| crystal | space group | case | method | result |
|---|---|---|---|---|
| Zr4Ru | I4/m | neutral vacant zirconium site, cell size N_atoms = 25 | HSE06 | density of states N(E) averaged over approximately EF ± 0.4 eV 0.772 states/eV per atom |
| SnAg2InBi | P3m1 | - | PET-MAD-S 1.6 (machine-learned potential) | bulk modulus B 53 GPa |
| CoPtGe4 | R-3m | gallium on the platinum site, 1 in every 4 substituted | r2SCAN+rVV10 | substitutional energy 1.89 eV |
| ordered Ga0.875Al0.125P | Pm | neutral hydrogen in an interstitial position, 32-atom supercell, elemental reference states | r2SCAN | E_form 2.01 eV |